Q: What does PET-MAD-S 1.6 (machine-learned potential) give for Ba4SeTe3 [Cmmm]?
A: The shear modulus (Hill average) is 19.60 GPa, the Young's modulus (Hill average) is 48.87 GPa, the Poisson's ratio (Hill average) is 0.247, the longitudinal speed of sound in a polycrystal is 3.406 km/s, the transverse speed of sound in a polycrystal is 1.975 km/s and the elastic Debye temperature is 188.1 K.

Q: What does MACE-MPA-0+D3(BJ) (machine-learned potential) give for the magnesium zinc tin oxide MgZnSnO4 [Imma]?
A: The shear modulus (Hill average) is 65.30 GPa, the Young's modulus (Hill average) is 170.2 GPa, the Poisson's ratio (Hill average) is 0.303, the longitudinal speed of sound in a polycrystal is 6.467 km/s, the transverse speed of sound in a polycrystal is 3.438 km/s and the elastic Debye temperature is 503.9 K.

Task: estimate the PET-OMAD-S (machine-learned potential) result for Pb3CdSTe3 [R3m].
Answer: shear modulus (Hill average) 18.98 GPa, Young's modulus (Hill average) 50.04 GPa, elastic constant C11 67.94 GPa, elastic constant C12 33.08 GPa, elastic constant C13 36.51 GPa and elastic constant C33 64.95 GPa

Task: estimate the PET-OMAD-S (machine-learned potential) result for MgBeSi2P4 [I-4].
Answer: shear modulus (Hill average) 43.63 GPa, Young's modulus (Hill average) 111.7 GPa, highest zone-centre vibration of the computed cell 534.0 cm⁻¹, Poisson's ratio (Hill average) 0.280, longitudinal speed of sound in a polycrystal 7.734 km/s and transverse speed of sound in a polycrystal 4.278 km/s

Task: estimate the PET-OMat-S (machine-learned potential) result for Zr4Ni4AlGaSb2 [I-4].
Answer: shear modulus (Hill average) 71.62 GPa, Young's modulus (Hill average) 179.6 GPa, highest zone-centre vibration of the computed cell 308.3 cm⁻¹, energy of mixing from Zr2Ni2GaSb and Zr2Ni2AlSb in the I-42d structure 0.282 meV/atom, Poisson's ratio (Hill average) 0.254 and longitudinal speed of sound in a polycrystal 5.529 km/s

Q: What does PET-OMat-S (machine-learned potential) give for Al2B4AsP3Sb2 [Cm]?
A: The shear modulus (Hill average) is 65.66 GPa, the Young's modulus (Hill average) is 160.9 GPa, the highest zone-centre vibration of the computed cell is 697.6 cm⁻¹, the energy of mixing from AlB2P2Sb and AlB2As2Sb in the P3m1 structure is -25.39 meV/atom, the Poisson's ratio (Hill average) is 0.225 and the Vickers hardness (empirical estimate) is 9.914 GPa.

Q: What does PET-MAD-S 1.6 (machine-learned potential) give for Mg4AlSn intermetallic [P4/mmm]?
A: The shear modulus (Hill average) is 26.17 GPa, the Young's modulus (Hill average) is 65.10 GPa, the elastic constant C11 is 77.01 GPa, the elastic constant C12 is 20.84 GPa, the elastic constant C13 is 28.57 GPa and the elastic constant C33 is 71.21 GPa.

Q: What does MACE-MPA-0 (machine-learned potential) give for BeCuAgGeTe4 [I-4]?
A: The shear modulus (Hill average) is 15.82 GPa, the Young's modulus (Hill average) is 42.38 GPa, the elastic constant C11 is 56.36 GPa, the elastic constant C12 is 36.66 GPa, the elastic constant C13 is 36.88 GPa and the elastic constant C33 is 63.26 GPa.

In experiments on WN (phase not stated), the Young's modulus is 390 GPa (single crystal).
Q: What does PET-OMAD-S (machine-learned potential) give for tungsten mononitride (WN) [Pnma]?
A: The shear modulus (Hill average) is 185.2 GPa, the Young's modulus (Hill average) is 473.0 GPa, the energy relative to the WC type structure is -98.35 meV/atom, the Poisson's ratio (Hill average) is 0.277, the longitudinal speed of sound in a polycrystal is 6.062 km/s and the transverse speed of sound in a polycrystal is 3.365 km/s.

Task: estimate the MACE-MPA-0 (machine-learned potential) result for the cadmium indium oxide Cd2In2O5 [R3m].
Answer: shear modulus (Hill average) 26.12 GPa, Young's modulus (Hill average) 72.92 GPa, elastic constant C11 157.9 GPa, elastic constant C12 118.4 GPa, elastic constant C13 79.58 GPa and elastic constant C33 179.4 GPa

Task: estimate the SevenNet-l3i5 (machine-learned potential) result for Sn7Ge6Pb2Si [Pm].
Answer: shear modulus (Hill average) 12.21 GPa, Young's modulus (Hill average) 33.70 GPa, highest zone-centre vibration of the computed cell 338.0 cm⁻¹, energy of mixing from Sn7Ge6Si3 and Sn7Ge6Pb3 in the Pm structure 15.84 meV/atom, Poisson's ratio (Hill average) 0.380 and longitudinal speed of sound in a polycrystal 3.308 km/s

Task: estimate the GGA-PBEsol result for ScTaN2O [Fmm2].
Answer: shear modulus (Hill average) 48.92 GPa, Young's modulus (Hill average) 129.4 GPa, Poisson's ratio (Hill average) 0.323, longitudinal speed of sound in a polycrystal 5.085 km/s and transverse speed of sound in a polycrystal 2.602 km/s

Q: What does PET-MAD-S 1.6 (machine-learned potential) give for Hf3Rh2Pt intermetallic [P4/mmm]?
A: The shear modulus (Hill average) is 14.08 GPa, the Young's modulus (Hill average) is 41.04 GPa, the elastic constant C11 is 160.2 GPa, the elastic constant C12 is 157.7 GPa, the elastic constant C13 is 153.9 GPa and the elastic constant C33 is 181.2 GPa.

Q: What does HSE06 give for the lithium copper bismuth sulfide Li2CuBiS4 [I-42m]?
A: The shear modulus (Hill average) is 18.34 GPa, the Young's modulus (Hill average) is 47.88 GPa, the elastic constant C11 is 58.38 GPa, the elastic constant C12 is 40.66 GPa, the elastic constant C13 is 30.40 GPa and the elastic constant C33 is 52.61 GPa.

Q: What does PET-OMat-S (machine-learned potential) give for VZn5 intermetallic [Cmmm]?
A: The shear modulus (Hill average) is 45.66 GPa, the Young's modulus (Hill average) is 118.1 GPa, the Poisson's ratio (Hill average) is 0.293, the longitudinal speed of sound in a polycrystal is 4.622 km/s, the transverse speed of sound in a polycrystal is 2.501 km/s and the elastic Debye temperature is 342.1 K.

Task: estimate the PET-OMat-S (machine-learned potential) result for the magnesium tungsten selenide MgWSe4 [P2/c].
Answer: shear modulus (Hill average) 11.02 GPa, Young's modulus (Hill average) 30.76 GPa, Poisson's ratio (Hill average) 0.396, longitudinal speed of sound in a polycrystal 3.268 km/s, transverse speed of sound in a polycrystal 1.355 km/s and elastic Debye temperature 157.9 K

Q: What does rVV10 give for the magnesium gallium tin oxide MgGa2SnO6 [P-3m1]?
A: The shear modulus (Hill average) is 52.74 GPa, the Young's modulus (Hill average) is 132.5 GPa, the elastic constant C11 is 253.3 GPa, the elastic constant C12 is 92.06 GPa and the elastic constant C13 is 51.67 GPa.

Q: What does MACE-MPA-0 (machine-learned potential) give for Rb2CuBr3Cl [Amm2] (remark: not the ground state)?
A: The shear modulus (Hill average) is 5.79 GPa, the Young's modulus (Hill average) is 14.22 GPa, the Poisson's ratio (Hill average) is 0.229, the longitudinal speed of sound in a polycrystal is 2.310 km/s, the transverse speed of sound in a polycrystal is 1.371 km/s and the elastic Debye temperature is 133.0 K.

Q: What does PET-OMAD-S+D3(BJ) (machine-learned potential) give for the potassium aluminum sulfide KAlS2 [I-42d]?
A: The shear modulus (Hill average) is 14.22 GPa, the Young's modulus (Hill average) is 37.79 GPa, the elastic constant C11 is 91.75 GPa, the elastic constant C12 is 33.05 GPa, the elastic constant C13 is 24.49 GPa and the elastic constant C33 is 32.91 GPa.

Task: estimate the PET-OMAD-S (machine-learned potential) result for Sn3Ge3Se4Te2 [Cm].
Answer: shear modulus (Hill average) 20.30 GPa, Young's modulus (Hill average) 51.64 GPa, Poisson's ratio (Hill average) 0.272, longitudinal speed of sound in a polycrystal 3.247 km/s, transverse speed of sound in a polycrystal 1.818 km/s and elastic Debye temperature 203.9 K

Task: estimate the MACE-MPA-0 (machine-learned potential) result for Y3NiIn2Al3 intermetallic [P-62m].
Answer: shear modulus (Hill average) 42.92 GPa, Young's modulus (Hill average) 108.0 GPa, elastic constant C11 112.6 GPa, elastic constant C12 44.56 GPa, elastic constant C13 59.21 GPa and elastic constant C33 123.4 GPa

Task: estimate the PET-MAD-S 1.6 (machine-learned potential) result for WMo2Pt [Ama2].
Answer: shear modulus (Hill average) 99.70 GPa, Young's modulus (Hill average) 263.5 GPa, Poisson's ratio (Hill average) 0.322, longitudinal speed of sound in a polycrystal 4.987 km/s, transverse speed of sound in a polycrystal 2.557 km/s and elastic Debye temperature 341.7 K

Q: What does GGA-PBEsol give for the lead calcium telluride Pb3CaTe4 [Cmmm]?
A: The shear modulus (Hill average) is 24.52 GPa, the Young's modulus (Hill average) is 61.99 GPa, the Poisson's ratio (Hill average) is 0.264, the longitudinal speed of sound in a polycrystal is 3.223 km/s and the transverse speed of sound in a polycrystal is 1.825 km/s.

Q: What does PET-OMat-S (machine-learned potential) give for Pd4Mg3In5 intermetallic [P-43m]?
A: The shear modulus (Hill average) is 7.66 GPa, the Young's modulus (Hill average) is 22.12 GPa, the elastic constant C11 is 77.23 GPa, the elastic constant C12 is 60.56 GPa, the elastic constant C44 is 7.24 GPa and the Poisson's ratio (Hill average) is 0.444.